Simulation summary

formula & symmetry & system & functional & remark & result \\
\hline
Pr$_2$SiO$_4$(CN$_2$) & P-1, No. 2 & (001) face, ON-terminated, with Pr beneath & DFT-r2SCAN & 4f levels left out & occupied surface-state level above the bulk VBM 0.15 eV; half the trace of the surface stress tensor (tensile positive) 0.9 N/m \\
CoNb$_3$S$_6$ & P6$_3$22, No. 182 & - & DFT-r2SCAN & - & formation enthalpy -1.20 eV per atom \\